Calculated properties

With vdW-DF-C09, we obtain for LuAuSTe [R3̄m] a formation energy of -0.99 eV per atom.
Calculations on LiLuPtSn [F4̄3m] with PBEsol yield a formation energy of -0.93 eV per atom.
Calculations on TaRu₂Si [P4/mmm] with WC (remark: doubtful: it includes the strain energy of another functional's geometry) yield a formation energy of -0.54 eV per atom.
With LDA, we obtain for CaAl₂As₂ [R3̄m] a formation energy of -0.70 eV per atom.
Calculations on Au₂Al₂S₃Se [C2] with r2SCAN yield a formation energy of -0.71 eV per atom.
Calculations on Ru₄GeSi₃ [R3] with r2SCAN yield a formation energy of -0.55 eV per atom.
With LDA, we obtain for GaB3As3Sb [Cm] (remark: doubtful: it includes the strain energy of another functional's geometry) a formation energy of 0.22 eV per atom.
With r2SCAN, we obtain for Mo₂Ru₃Ni [P6̄m2] a formation energy of 0.13 eV per atom.
Calculations on LaInSe2 [Amm2] with r2SCAN yield a formation energy of -1.60 eV per atom.
With PET-OMAD-S (machine-learned potential), we obtain for copper aluminum disulfide (CuAlS₂) [P4̄m2] a formation energy of -0.83 eV per atom.
Calculations on LaInO3 [R-3c] with r2SCAN+D4 yield a formation energy of -2.82 eV per atom.
With TM, we obtain for Cd₂Be₂SSe₃ [P3m1] a formation energy of -0.59 eV per atom.
Calculations on Sc₃Se₂P₂ [C2/m] with PBEsol yield a formation energy of -1.39 eV per atom.
With LDA, we obtain for Sr₂Ag₃Al [Cm] a formation energy of -0.29 eV per atom.
With r2SCAN, we obtain for NaLiS [F-43m] a formation energy of -1.34 eV per atom.
With PBEsol, we obtain for ScAlN2 [R3m] a formation energy of -1.49 eV per atom.
Calculations on MgSc2Pd3 [P4/mmm] with PBEsol yield a formation energy of -0.84 eV per atom.
With PET-MAD-S 1.6 (machine-learned potential), we obtain for AgZrZnSn [Pmmm] a formation energy of -0.30 eV per atom.
With r2SCAN, we obtain for Hg₂Cd₃S₃Te₂ [R3m] a formation energy of -0.48 eV per atom.
Calculations on SrPbSe₂ [P4/mmm] with PET-OMAD-S (machine-learned potential) yield a formation energy of -1.31 eV per atom.
Calculations on Ti2WIn [P4/mmm] with PET-OMat-S (machine-learned potential) yield a formation energy of -0.18 eV per atom.
With PET-OMat-S (machine-learned potential), we obtain for Cu₆Zn₂N [Fm3̄m] a formation energy of 0.13 eV per atom.
Calculations on Pd3HfSe5 [R3] with SOGGA yield a formation energy of -0.44 eV per atom.
Calculations on GaAl₃B₂Sb₆ [P3m1] with LDA (remark: doubtful: it includes the strain energy of another functional's geometry) yield a formation energy of 0.18 eV per atom.